Compound, Space group, System, Theory, Remark, Result
La2Pd2O5, P42/m, "Cl on O's site, site 8k at 0.2 0.59 0.24, in the growth that favours it most", r²SCAN with HSE06 band edges, -, formation energy ΔEf with the Fermi level at the center of the bandgap 2.43 eV
(01-1) V3Sc2O8 surface, P-1, "outermost layer O, subsurface O and ScV, from the bulk band edges", HSE06, -, IP 5.83 eV
Si, -, "W_i migration, diamond-cubic, net charge 0", HSE06, "At the highest saddle the closed shell isn't the lowest electronic state; If the spin changes on the way, to 2 unpaired electrons, the barrier in r2SCAN could be as low as 2.33 eV; If the spin changes on the way, to 2 unpaired electrons, the barrier in HSE06 could be as low as 2.27 eV; If the spin changes on the way, to 4 unpaired electrons, the barrier in r2SCAN in the smaller cell could be as low as 2.49 eV", migration energy Em for 3D transport 2.67 eV
(001) Au2NpSi2 surface, I4/mmm, "outermost layer a half-occupied layer of Au, subsurface Si", r2SCAN, -, specific surface energy 1.16 J/m²
rhombohedral GaLaO3, -, Ga antisite on the La site (Ga_La), HSE06, -, transition level ε(2+/0) measured from the VBM 1.00 eV; transition level ε(2+/0) measured down from the CBM 4.47 eV; transition level ε(0/2−) measured from the VBM 3.37 eV; transition level ε(0/2−) measured down from the CBM 2.10 eV
Cu4CaP2, P4_2/mnm, "neutral Cu vacancy (V_Cu), Cu-rich", r2SCAN, -, formation energy E_f 0.53 eV
WCuO3F2, P2_1/m, "neutral Cu vacancy (V_Cu), Cu-rich", r2SCAN, -, formation energy before relaxation 6.26 eV
V8BaO21, P-1, "K substitutional on Ba (K_Ba), in the growth that favours it most", r²SCAN with HSE06 band edges, -, formation energy ΔEf with the Fermi level at the center of the bandgap 1.53 eV
monoclinic HfO2, P2_1/c, defect pair of a Nb substitutional on Hf and a La substitutional on Hf (Nb_Hf–La_Hf), HSE06, the host may rearrange around La_Hf(+1), association energy for La_Hf^{1+} + Nb_Hf^{1+} ⇌ (La_Hf–Nb_Hf)^{2+} (energy released on pairing) 0.12 eV
(111) half-Heusler IrMnSb surface, -, "outermost layer Sb, subsurface Ir", r2SCAN, -, work function 4.60 eV
BiTaO4, P-1, "neutral O vacancy, site 2i at 0.49 0.11 0.18, O-rich", r2SCAN, -, formation energy before relaxation 4.72 eV; change in net magnetic moment 0.0 μB
(10-10) In3Ni2 surface, P-3m1, "outermost layer a half-occupied layer of In, subsurface NiIn", r2SCAN, -, "In surface-atom displacement along the outward normal, referenced to the slab center -0.03 Å"